Crystal	Space group	Method	Remark	Calculated E_gap [eV]
hexagonal VAuGa	P-62m	HSE06	not the ground state	0.00